Calculated properties

At the rev-vdW-DF2//r2SCAN+rVV10 level, benzenethiol adsorbed on methylated amorphous SiO2 (a model of SiOCH), with 2.8 Si-CH3 and 1.4 OH per nm² (1.45 nm² cell) (remark: not checked against measurements; one patch of a glass that a learned potential made; the slab may have a lower form) shows an adsorption energy for molecular (undissociated) adsorption, negative if favourable of -0.78 eV.